DFT results

CoSiW4 (P4/mcc) | r2SCAN | density 16.09 g/cm³ | energy above competing phases 121 meV/atom | cohesive energy 6.95 eV/atom | states at Fermi level 0.49 per eV per atom